First-principles data

Within SevenNet-0 (machine-learned potential), orthorhombic Co6Zn2CdSi3 [Cmmm] is found to have a Voigt–Reuss–Hill shear modulus of 54.50 GPa, a polycrystalline Young's modulus (Hill) of 149.5 GPa, a highest phonon frequency at q = 0 for the cell used in the calculation of 400.2 cm⁻¹, an E_mix (ref. Co2ZnSi and Co2CdSi, both P4/mmm) of 21.06 meV/atom, an isotropic Poisson ratio (VRH) of 0.371 and a speed of sound (longitudinal, polycrystalline) of 5.830 km/s.
Within PET-OMat-S+D3(BJ) (machine-learned potential), BaPdSeS [P21/m] is found to have a Voigt–Reuss–Hill shear modulus of 19.82 GPa, a polycrystalline Young's modulus (Hill) of 51.46 GPa, a highest phonon frequency at q = 0 for the cell used in the calculation of 303.9 cm⁻¹, an E_mix (ref. BaPdS2 and BaPdSe2, both Cmcm) of 2.678 meV/atom, an isotropic Poisson ratio (VRH) of 0.298 and a speed of sound (longitudinal, polycrystalline) of 3.511 km/s.
Within PET-MAD-S 1.6 (machine-learned potential), Hf5ZrSi3 [Amm2] is found to have a Voigt–Reuss–Hill shear modulus of 73.89 GPa, a polycrystalline Young's modulus (Hill) of 185.4 GPa, a highest phonon frequency at q = 0 for the cell used in the calculation of 424.2 cm⁻¹, an E_mix (ref. Hf2Si and Zr2Si, both P-62m) of -14.49 meV/atom, an isotropic Poisson ratio (VRH) of 0.255 and a speed of sound (longitudinal, polycrystalline) of 4.650 km/s.
Within SevenNet-l3i5+D3(BJ) (machine-learned potential), monoclinic Bi2O2Se (bismuth oxyselenide) [C2/c] is found to have a Voigt–Reuss–Hill shear modulus of 20.99 GPa, a polycrystalline Young's modulus (Hill) of 57.31 GPa, an isotropic Poisson ratio (VRH) of 0.365, a speed of sound (longitudinal, polycrystalline) of 3.265 km/s, an aggregate shear-wave velocity VS of 1.506 km/s and an elastic Debye temperature θD of 189.4 K. As measured, Bi2O2Se (I4/mmm) has a Young's modulus of 59.9 GPa, a Poisson's ratio of 0.36, a longitudinal speed of sound of 3541 m/s and a transverse speed of sound of 1637 m/s.